Calculated properties

monoclinic C6H9N3S2 [P21, no. 4], biaxially strained by +2.4% in the (001) plane
functional: DFT-LDA
electron effective mass m*: 2.82 m₀

hexagonal LuNi5 [P6/mmm, no. 191]
functional: r²SCAN
average DOS within approximately ±0.2 eV of the Fermi level: 0.742 states/eV per atom
spin polarization ratio near the Fermi energy: -52.98 %
maximum local spin moment: 0.456 Bohr magnetons